Calculated properties

compound; symmetry; method; result
Mn3Ni2Pt3; Immm, orthorhombic; r2SCAN + spin-orbit coupling; Ni orbital moment for magnetization along the a axis 0.015 μ_B
HfFe6Sn6; P6/mmm, hexagonal; r2SCAN + spin-orbit coupling; Fe orbital moment for magnetization along the a axis 0.086 μ_B
Li3GdP2; P-3m1, trigonal; r2SCAN + spin-orbit coupling; "orbital magnetic moment of gadolinium with spins along c 0.014 μ_B; Gd orbital moment for magnetization along the a axis 0.013 μ_B"
MnFePd14; P4/mmm, tetragonal; r2SCAN + spin-orbit coupling; "orbital magnetic moment of manganese with spins along c 0.014 μ_B; orbital magnetic moment of iron with spins along c 0.054 μ_B; orbital magnetic moment of manganese with spins along [110] 0.015 μ_B; orbital magnetic moment of iron with spins along [110] 0.062 μ_B"
MnInTaO6; P42nm, tetragonal; r2SCAN + spin-orbit coupling; "orbital magnetic moment of manganese with spins along c -0.017 μ_B; Mn orbital moment for magnetization along the a axis -0.022 μ_B"
Zr2FeCo; P4/mmm; r2SCAN + spin-orbit coupling; "orbital magnetic moment of zirconium with spins along c -0.017 μ_B; orbital magnetic moment of iron with spins along c 0.028 μ_B; Zr orbital moment for magnetization along the a axis -0.017 μ_B; Fe orbital moment for magnetization along the a axis 0.028 μ_B"
La2Co2Ga; Immm, orthorhombic; r2SCAN + spin-orbit coupling; orbital moment of Co with magnetisation in the [1 −0.15 0] direction 0.065 μ_B
Co5Ni2Rh; Pmmn; r2SCAN + spin-orbit coupling; "Rh orbital moment for magnetization along the a axis 0.054 μ_B; orbital magnetic moment of rhodium with spins along c 0.059 μ_B"
Cu2MnCr3Se8; R-3m, rhombohedral; r2SCAN + spin-orbit coupling; "orbital magnetic moment of manganese with spins along c 0.022 μ_B; orbital magnetic moment of chromium with spins along c -0.004 μ_B; Mn orbital moment for magnetization along the a axis 0.024 μ_B; Cr orbital moment for magnetization along the a axis -0.006 μ_B"
VCr3As4; P2/m, monoclinic; r2SCAN + spin-orbit coupling; orbital moment of V with magnetisation in the [0.53 0 1] direction -0.033 μ_B
ScZrCo10; Pmmm, orthorhombic; r2SCAN + spin-orbit coupling; "Sc orbital moment for magnetization along the a axis -0.037 μ_B; Zr orbital moment for magnetization along the a axis -0.033 μ_B; orbital magnetic moment of scandium with spins along c -0.019 μ_B; orbital magnetic moment of zirconium with spins along c -0.028 μ_B"
Mn2IBr2F; P3m1; r2SCAN + spin-orbit coupling; "orbital magnetic moment of iodine with spins along c 0.011 μ_B; orbital magnetic moment of iodine with spins along [1 −1 0] 0.008 μ_B"